Mn6FeCo5 in Immm was studied in r2SCAN meta-GGA, where its atomic volume equals 12 Å^3/atom.

Mn2Al3Si2 in Cm, no. 8 was studied in r2SCAN meta-GGA, where its atomic volume equals 13 Å^3/atom.

ZrTaN in P4/nmm, no. 129 was studied in DFT (PBEsol), where its atomic volume equals 14 Å^3/atom.

BaSc2(SeO3)4 in P-1 was studied in r²SCAN+rVV10, where its atomic volume equals 15 Å^3/atom.

RbBaAg2Te4 in I4mm was studied in r²SCAN+rVV10, where its atomic volume equals 32 Å^3/atom.

Within r2SCAN meta-GGA, Sr4Zn3GaH4 in Pm is found to have an atomic volume of 22 Å^3/atom.

HfMn3 in P3m1, no. 156 was studied in r2SCAN meta-GGA, where its atomic volume equals 16 Å^3/atom.

Within r²SCAN+rVV10, C6H3O4N2Cl in C2/c, no. 15 is found to have an atomic volume of 11 Å^3/atom.